DFT results

α-As2Te3 in C2/m, Pt substituting for As (6-fold site), 1 in 12 by optB88-vdW (remark: doubtful: it includes the strain energy of another functional's geometry) → substitution energy -0.41 eV
SrGa2Al in Pnma, (001) surface, 11.4 Å film by PET-OMat-S (machine-learned potential) → surface energy 0.59 J/m2